DFT results

[PET-MAD-S 1.6 (machine-learned potential)] ordered K0.8Na0.2At (R-3m, rhombohedral) (remark: without LO-TO splitting): ω_max(Γ) = 138 cm-1
[PET-OMat-S (machine-learned potential)] NbW2Si6 (I4/mmm, tetragonal) (remark: without LO-TO splitting): ω_max(Γ) = 414 cm-1
[rVV10] RhTeBr (P21/m, monoclinic) (remark: without LO-TO splitting): ω_max(Γ) = 214 cm-1
[PBEsol] Sc3NiZn2 (P4/mmm, tetragonal) (remark: without LO-TO splitting): ω_max(Γ) = 256 cm-1
[PET-OMat-S (machine-learned potential)] TiCoNi2Si2 (P21/m, monoclinic) (remark: without LO-TO splitting): ω_max(Γ) = 434 cm-1
[PET-MAD-S 1.6 (machine-learned potential)] Sn5STe4 (R-3m) (remark: without LO-TO splitting): ω_max(Γ) = 175 cm-1
[SevenNet-l3i5 (machine-learned potential)] SrAuZnSi2 (I-4m2, tetragonal) (remark: without LO-TO splitting): ω_max(Γ) = 335 cm-1
[rVV10] Ag2CdP2S6 (C2/c, monoclinic) (remark: without LO-TO splitting): ω_max(Γ) = 512 cm-1
[PBEsol] CrIr2Rh (I4/mmm, tetragonal) (remark: without LO-TO splitting): ω_max(Γ) = 256 cm-1
[PET-OMat-S (machine-learned potential)] MnAl5 (P6322) (remark: without LO-TO splitting): ω_max(Γ) = 415 cm-1
[PBEsol] ScHfAu4 (P4/mmm, tetragonal) (remark: without LO-TO splitting): ω_max(Γ) = 242 cm-1
[PET-MAD-S 1.6 (machine-learned potential)] V4GaGeC2 (P-6m2, hexagonal) (remark: without LO-TO splitting): ω_max(Γ) = 682 cm-1